First-principles data

The (11-20) surface of Ga2AlSb3 in P3m1 (8.8 Å film) was studied in PET-OMat-S+D3(BJ) (machine-learned potential), where its surface energy per unit area equals 0.7 J m-2.